Calculated properties

Calculations on hcp Li [P63/mmc] (-3% uniaxial strain along [0001]) with GGA-PBE yield a ρ$_{0λ}$ within the basal plane of 9.822 10⁻¹⁶ Ω m² and a product of resistivity and electron mean free path along the c direction of 9.181 10⁻¹⁶ Ω m².

With WC, we obtain for trigonal CdHgSSe [P3m1] an arithmetic mean of the Voigt and Reuss shear moduli of 12.49 GPa, an isotropic Young's modulus in the Voigt–Reuss–Hill (VRH) scheme of 35.00 GPa, a C$_{11}$ of 77.42 GPa, a C$_{12}$ of 54.10 GPa, a C$_{13}$ of 45.06 GPa and a C$_{33}$ of 84.40 GPa.